Simulation summary

## AuGaScY (space group P-43m)
DFT-PBEsol results
cell volume per atom: 20.5 A^3/atom

## MnCo4 (space group R-3m)
DFT-PBEsol results
remark: doubtful
D_calc: 9.490 g/cc
average nearest-neighbor distance ⟨dNN⟩: 2.419 Å
lattice constant a: 2.432 Å
length of lattice vector c: 29.78 Å
Co-site bond length averaged over the 12 nearest neighbours: 2.435 Å

## ordered In0.4Ga0.4Al0.2N (space group R3m)
SevenNet-0 (machine-learned potential) results
remark: without LO-TO splitting
top zone-centre optical mode: 628 cm⁻¹

## Ge2Si3C5 (space group P3m1), +3% biaxial strain in the (0001) plane, other dimensions held
DFT-PBE results
calculated Eg^dir: 3.151 eV